Within r²SCAN ΔSCF on r²SCAN+rVV10 geometries, a surface Zr atom (bonded to 6 O; 1.3 Å below the adsorbate-free surface's top heavy atom) beside the adsorbed product of the step O-H* + (O)2Zr(NMe2)2* → (O)3Zr(NMe2)* + HNMe2 (earlier: Zr(NMe2)4 binds at O-H and loses NMe2 as HNMe2, then the grafted group loses NMe2 as HNMe2 to another O-H) on ZrO2(-111) (monoclinic, hydroxylated, bridging OH at 4.5 nm⁻²) (coverage = 0.75/nm2) (remark: its lab check passed, but had no case like this; the product may have lower forms; less sure for a transition metal in a compound) is found to have an initial-state component of the Zr 3d5/2 binding energy shift with respect to the substrate line of 0.24 eV.